Calculated properties

Q: What does r²SCAN+rVV10 give for NaLiHgTe2 in C2/m, monoclinic?
A: The distance to the next valence band is 0.16 eV.

Task: estimate the r2SCAN result for MnNi12Si3 in P4/mmm, tetragonal.
Answer: magnetisation 0.48 T and spin polarisation at Fermi level -51 %

Task: estimate the r²SCAN+U shifted to the HSE06 gap result for MnSb2O6Se in C2/c, monoclinic.
Answer: refractive index at long wavelengths 2.11, electronic permittivity 4.47, refractive index at 589 nm 2.19, birefringence at long wavelengths 0.103, birefringence at 589 nm 0.119 and Abbe number 21

Task: estimate the r2SCAN result for Ti5In2Sb in I4/mmm, tetragonal.
Answer: mean Bader charge (Ti) 0.69 e, mean Bader charge (In) -0.85 e and mean Bader charge (Sb) -1.76 e

Task: estimate the r2SCAN result for CaRhZnSi2 in I-4m2, tetragonal.
Answer: mean Bader basin volume (Ca) 12.9 Å³, mean Bader basin volume (Rh) 21.0 Å³, mean Bader basin volume (Zn) 14.1 Å³ and mean Bader basin volume (Si) 18.1 Å³

Task: estimate the r2SCAN result for Na3Sc3PuS8 in R-3m, rhombohedral.
Answer: electron density of states mass 8.6 m_e, effective density of conduction states at 300 K 6.3e+20 per cm³, distance to the next conduction band of its spin 0.07 eV, distance to the conduction bottom of the other spin 1.06 eV, hole mass 1.8 m_e and hole density of states mass 1.4 m_e

Q: What does HSE06 give for LaAcCr2O8 in I-4m2, tetragonal?
A: The computed least direct gap is 2.22 eV and the computed band gap with spin-orbit coupling is 2.22 eV.

Q: What does r2SCAN give for CuVS3 in Pnma?
A: The elastic constant (C11) is 73.5 GPa, the elastic constant (C12) is 38.2 GPa, the elastic constant (C13) is 33.4 GPa, the elastic constant (C22) is 137 GPa, the elastic constant (C23) is 23.1 GPa and the elastic constant (C33) is 70.4 GPa.